DFT results

crystal & system & theory & remark & result \\
\hline
amorphous InGaZnO$_{4}$ quenched at 3 K/ps & Ga atom (bonded to 4 O; 3.13 Å from the defect) at interstitial H (charge -1; as H on metal; nearest metals Zn at 1.7 Å, Zn at 1.9 Å, In at 2.2 Å, Ga at 2.7 Å and Ga at 3.1 Å) & LAK on r2SCAN geometries & such values missed their lab check; a learned potential made the glass; usually not the lowest form at this charge; includes a lasting rearrangement of the glass & ⁷¹Ga quadrupolar coupling constant C_Q 14.1 MHz \\
amorphous In-Ga-Zn-O (In:Ga:Zn = 1:3:2) & Ga atom (bonded to 4 O; to 5 O without the defect; 2.33 Å from the defect) at an O vacancy holding one H (charge +1; as H on metal; the missing O was bonded to 3 Ga and 1 Zn; nearest metals Ga at 1.8 Å, Ga at 2.2 Å, Ga at 2.3 Å, Zn at 2.3 Å and Ga at 2.9 Å) & r2SCAN & such values missed their lab check; a learned potential made the glass & ⁷¹Ga quadrupolar coupling constant C_Q 11.0 MHz; asymmetry parameter η of the electric field gradient tensor 0.88 \\
amorphous In-Ga-Zn-O (In:Ga:Zn = 1:1:2) & Ga atom (bonded to 5 O at 1.85 to 2.01 Å), quenched sample no. 1, free of defects & r2SCAN & such values missed their lab check; a learned potential made the glass & ⁷¹Ga quadrupolar coupling constant C_Q -11.8 MHz; asymmetry parameter η of the electric field gradient tensor 0.82 \\
a-Ga-Zn-O (cation ratio Ga:Zn = 1:2) & Ga atom (bonded to 4 O; 3.32 Å from the defect) at interstitial H (charge -1; as H on metal; nearest metals Zn at 1.6 Å, Zn at 1.8 Å, Zn at 2.8 Å, Zn at 3.2 Å and Ga at 3.3 Å) & r2SCAN & such values missed their lab check; a learned potential made the glass; usually not the lowest form at this charge; includes a lasting rearrangement of the glass & ⁷¹Ga quadrupolar coupling constant C_Q 23.1 MHz; asymmetry parameter η of the electric field gradient tensor 0.10 \\
amorphous In-Ga-Zn-O (In:Ga:Zn = 2:2:1) & Ga atom (bonded to 4 O at 1.84 to 1.89 Å) (the higher in coupling of 2 such), quenched sample no. 4, free of defects & r2SCAN with semicore states & such values missed their lab check; a learned potential made the glass & ⁷¹Ga quadrupolar coupling constant C_Q 13.1 MHz \\
amorphous In-Ga oxide (In:Ga = 1:1) & Ga atom (bonded to 4 O at 1.84 to 1.90 Å) (the lower in coupling of 2 such), defect-free, quenched sample 1 & LAK on r2SCAN geometries & such values missed their lab check; a learned potential made the glass; the sign means little, as η is near 1 & ⁷¹Ga quadrupolar coupling constant C_Q -10.0 MHz \\
a-In-Ga-O (cation ratio In:Ga = 3:1) & Ga atom (bonded to 5 O; 2.57 Å from the defect) at interstitial H (charge +1; as a hydroxyl; nearest metals In at 2.4 Å, Ga at 2.6 Å, In at 2.7 Å, In at 2.9 Å and Ga at 3.2 Å) & LAK on r2SCAN geometries & such values missed their lab check; a learned potential made the glass & ⁷¹Ga quadrupolar coupling constant C_Q -16.8 MHz \\
amorphous In-Ga-Zn-O (In:Ga:Zn = 3:2:1) & Ga atom (bonded to 4 O at 1.80 to 1.88 Å), quenched sample no. 2, free of defects & r2SCAN with semicore states & such values missed their lab check; a learned potential made the glass & ⁷¹Ga quadrupolar coupling constant C_Q 19.8 MHz \\
a-Ga-Zn-O (cation ratio Ga:Zn = 1:5) & Ga atom (bonded to 4 O; 2.92 Å from the defect) at interstitial H (charge -1; as H on metal; nearest metals Zn at 1.6 Å, Zn at 1.8 Å, Zn at 2.6 Å, Ga at 2.9 Å and Zn at 3.2 Å) & r2SCAN & such values missed their lab check; a learned potential made the glass; usually not the lowest form at this charge & ⁷¹Ga quadrupolar coupling constant C_Q -17.2 MHz; asymmetry parameter η of the electric field gradient tensor 0.87 \\
a-Ga-Zn-O (cation ratio Ga:Zn = 5:1) & Ga atom (bonded to 4 O; 3.83 Å from the defect) at an O vacancy holding one H (charge +1; as H on metal; the missing O was bonded to 2 Ga and 1 Zn; nearest metals Ga at 1.9 Å, Ga at 2.0 Å, Ga at 3.2 Å, Ga at 3.3 Å and Zn at 3.5 Å) & LAK on r2SCAN geometries & such values missed their lab check; a learned potential made the glass & ⁷¹Ga quadrupolar coupling constant C_Q 19.4 MHz \\
amorphous In-Ga-Zn-O (In:Ga:Zn = 2:1:2) & Ga atom (bonded to 4 O; 3.73 Å from the defect) at an O vacancy holding one H (charge +1; as H on metal; the missing O was bonded to 1 In, 1 Ga and 2 Zn; nearest metals Zn at 2.0 Å, Zn at 2.0 Å, Ga at 2.2 Å, In at 2.9 Å and Zn at 3.1 Å) & LAK on r2SCAN geometries & such values missed their lab check; a learned potential made the glass; includes a lasting rearrangement of the glass & ⁷¹Ga quadrupolar coupling constant C_Q -21.1 MHz \\
amorphous In-Ga-Zn-O (In:Ga:Zn = 2:1:1) & Ga atom (bonded to 5 O; 3.81 Å from the defect) at an O vacancy holding one H (charge -1; as H on metal; the missing O was bonded to 1 In, 1 Ga and 1 Zn; nearest metals In at 2.2 Å, In at 2.6 Å, Ga at 3.3 Å, Zn at 3.6 Å and Ga at 3.8 Å) & LAK on r2SCAN geometries & such values missed their lab check; a learned potential made the glass; it may ionize in a larger cell; metals trap two of the electrons, and in HSE06 such forms are almost never as stable as charge +1; includes a lasting rearrangement of the glass & ⁷¹Ga quadrupolar coupling constant C_Q 12.4 MHz \\